HSE06+D3(BJ) gives monoclinic HfTiSSe2Te (Pm) (sheared by +2.25% between the [001] and [010] axes) (remark: doubtful: the cells may differ in a second way, such as a distortion that only some of them made, so their differences needn't come from the stated change) a calculated direct gap E_g,dir of 0.756 eV. LDA gives tetragonal LaV2B2 (I4/mmm) a heat of formation of -0.1 eV per atom. PET-OMat-S (machine-learned potential) gives trigonal MoReGaC (P-3m1) a bulk modulus B_0 of 184 GPa. MGGAC predicts that monoclinic indium disilicate (In2Si2O7) (C2/m) (P = 3 GPa) (remark: doubtful) has an orientationally averaged effective hole mass (harmonic average) of 2.358 m_0. PBEsol gives cubic Ra2LaOsO6 (Fm-3m) (+1% (001) biaxial strain) a volume per atom of 16 Å^3/atom. r²SCAN+rVV10 predicts that tetragonal TiMnIrPd (P42/mmc) has a heat of formation of -0.7 eV per atom. HSE12s predicts that tetragonal Mn5Ga2Ge (I-4m2) (+2% (001) biaxial strain) (remark: not the ground state) has a calculated band-gap energy of 0.0 eV. r2SCAN predicts that tetragonal Mg2ScTiIr2Zn2 (P-4m2) has a bulk modulus B_0 of 127 GPa. r2SCAN gives tetragonal InGa2Se4 (P-42m) (-1.2% (100) biaxial strain) a lattice constant c of 6.096 Å, a density of 4.871 g/cm^3, a ⟨d_NN⟩ of 2.500 Å, a min. Se–1NN distance of 2.467 Å and a maximum first-shell bond length around selenium of 2.677 Å. PBEsol+SOC predicts that Ti2CrIr2NiIn2 (P-4m2) has an electronic density of states near the Fermi level (within about 0.2 eV) of 0.586 states/eV per atom, a maximum atom-resolved spin moment of 1.734 μ_B and a largest orbital moment magnitude on any atom of 0.034 μ_B. GAM gives Ag2FeSiS4 (Pc) (spins parallel) a magnetic moment per atom of 0.5 μB/atom. PBEsol gives orthorhombic WCu5 (Amm2) (-1.5% (100) biaxial strain) a volume per atom of 12 Å^3/atom.